Calculations on the TaNb3C2N2 (11-20) surface (space group P-6m2) (7.5 Å film) with r2SCAN yield a density of states within about 0.2 eV of the Fermi level of 0.580 states/eV per atom.
Calculations on the Ra2Sn (311) surface (space group Fm-3m) (10.2 Å film) with r2SCAN+SOC yield a density of states within about 0.2 eV of the Fermi level of 0.923 states/eV per atom.
With r2SCAN, we obtain for the TaNbWMo3 (100) surface (space group P21/m) (13.5 Å film) (remark: doubtful) a density of states within about 0.2 eV of the Fermi level of 0.612 states/eV per atom.
Calculations on the SrLaCoH6 (110) surface (space group F-43m) (5.1 Å film) with PBEsol+SOC yield a density of states within about 0.2 eV of the Fermi level of 0.354 states/eV per atom, a largest spin moment on one atom of 0.103 μB and a largest orbital moment on one atom, in size of 0.005 μB.
Calculations on a (001) thin film of Ti5O2 (about 8 Å thick, with V for the outermost Ti) with HSE06 yield a density of states within about 0.2 eV of the Fermi level of 0.461 states/eV per atom.
Calculations on the TiAg4 (100) surface (space group I4/m) (12.8 Å film) with vdW-DF-cx (remark: doubtful: the average over energy may be far from the value at the Fermi level itself, and can even change the other way) yield a density of states within about 0.2 eV of the Fermi level of 0.717 states/eV per atom.
With r2SCAN, we obtain for a (10-10) thin film of CsVMo2O8 (about 15 Å thick, with Cr for the outermost Mo) a density of states within about 0.2 eV of the Fermi level of 0.127 states/eV per atom, a spin polarisation near the Fermi level of 100 % and a largest spin moment on one atom of 1.471 μB.
With LDA, we obtain for the (10-11) surface of InAu3Sn3 (space group R-3) (13.1 Å film) a density of states within about 0.2 eV of the Fermi level of 0.439 states/eV per atom.
With r2SCAN, we obtain for the (11-20) surface of Mg4Ag3Ge (space group R-3m) (7.0 Å film) (remark: doubtful) a density of states within about 0.2 eV of the Fermi level of 0.253 states/eV per atom.
Calculations on the MgAgSn (110) surface (space group F-43m) (18.2 Å film) with HSE06 yield a density of states within about 0.2 eV of the Fermi level of 0.337 states/eV per atom.
Calculations on the Zr6C2N (100) surface (space group P42/mnm) (10.8 Å film) with r2SCAN yield a density of states within about 0.2 eV of the Fermi level of 0.623 states/eV per atom.
With PBEsol, we obtain for the Ti4CuBi2 (101) surface (space group I4/mcm) (6.5 Å film) a density of states within about 0.2 eV of the Fermi level of 1.540 states/eV per atom.
With rev-vdW-DF2+SOC, we obtain for the MoCoNi (11-20) surface (space group P3m1) (3.9 Å film) a density of states within about 0.2 eV of the Fermi level of 1.460 states/eV per atom, a largest spin moment on one atom of 1.368 μB and a largest orbital moment on one atom, in size of 0.082 μB.
With HSE06+D3(BJ), we obtain for a nanosheet of ordered ZrSe0.5Te1.5 (space group Pm) (2 layers) a density of states within about 0.2 eV of the Fermi level of 0.063 states/eV per atom.
With LDA, we obtain for Y5Bi4Se (space group I4/m) a density of states within about 0.2 eV of the Fermi level of 0.249 states/eV per atom.
With LDA+SOC, we obtain for the (110) surface of MgSc2Mn (space group P4/mmm) (4.5 Å film) a density of states within about 0.2 eV of the Fermi level of 1.270 states/eV per atom, a largest spin moment on one atom of 2.042 μB and a largest orbital moment on one atom, in size of 0.011 μB.
Calculations on the FeCoSn4 (100) surface (space group I422) (12.6 Å film) with HSE06 yield a density of states within about 0.2 eV of the Fermi level of 0.325 states/eV per atom, a spin polarisation near the Fermi level of 0.09 % and a largest spin moment on one atom of 2.824 μB.
Calculations on the FeCoSi (10-10) surface (space group P-62m) (10.1 Å film) with PBEsol yield a density of states within about 0.2 eV of the Fermi level of 1.157 states/eV per atom, a spin polarisation near the Fermi level of -68.25 % and a largest spin moment on one atom of 2.374 μB.
Calculations on the (311) surface plane of platinum digermanide (PtGe2) (space group Fm-3m) (9.0 Å film) with PBEsol yield a density of states within about 0.2 eV of the Fermi level of 0.400 states/eV per atom.
With rev-vdW-DF2, we obtain for the TiNbC2 (110) surface (space group P4/mmm) (8.8 Å film) a density of states within about 0.2 eV of the Fermi level of 0.259 states/eV per atom.
Calculations on PdCuAl2 (space group Fm-3m) with r2SCAN+SOC yield a density of states within about 0.2 eV of the Fermi level of 0.197 states/eV per atom and a mean Fermi velocity of 12.34 10⁵ m/s.
Calculations on LiTiTe2 (space group P-3m1) with LDA yield a density of states within about 0.2 eV of the Fermi level of 0.667 states/eV per atom, a mean Fermi velocity of 2.428 10⁵ m/s, a spin polarisation near the Fermi level of 20.91 % and a largest spin moment on one atom of 0.491 μB.
Calculations on the Sr3RuC4 (010) surface (space group C2/m) (7.5 Å film) with HSE06 yield a density of states within about 0.2 eV of the Fermi level of 0.279 states/eV per atom.
With HSEsol, we obtain for Ti3PdNi2 (space group P4/mmm) a density of states within about 0.2 eV of the Fermi level of 0.961 states/eV per atom.